Calculated properties

1. B4NP3 (Pmm2): GFN1-xTB (tight binding) atomic volume 10.3 Å³ per atom